With PBEsol, we obtain for Cu<sub>2</sub>Al<sub>2</sub>S<sub>3</sub>Se (No. 5) a lowest q = 0 optical phonon frequency ν<sub>opt</sub> (minus sign if imaginary) of 71.14 cm-1. With PBE, we obtain for GaAs (+2.25% shear strain between [110] and [001]) a lowest q = 0 optical phonon frequency ν<sub>opt</sub> (minus sign if imaginary) of 248.7 cm-1.